Computed values

AcRh$_2$Si$_2$(103) surface (space group I4/mmm) / r2SCAN / work function 3.41 eV
LiMg$_2$Si(311) surface (space group Fm$\bar{3}$m) / PBE / work function 3.31 eV